First-principles data

formula  symmetry  case  functional  remark  electronic permittivity  measured
galena (PbS)  -  -  PBE+D3  -  17.1  electronic permittivity = 18.4 (NaCl type, 77 K)
rock-salt LiBr  Fm-3m  -  PBEsol  -  3.56  electronic permittivity = 3.19 (square of refractive index, labelled sodium D line)
monoclinic double perovskite NbYSr$_2$O$_6$  -  on the r2SCAN+D4 structure  r²SCAN  -  4.23  -
V$_2$CaO$_6$  C2/m, No. 12  -  HSE06  it relaxed far from the starting structure  3.28  -